DFT results

Compound & Theory & Remark & 0 K thermochemical limit for the reaction [eV] \\
\hline
gas-phase ion-pair formation e⁻ + GaH2(NEtMe) → GaH(NEtMe)⁺ + H⁻ + e⁻ & PBE0-D3(BJ)//ωB97X-D3(BJ) & not checked against measurements & 9.03 \\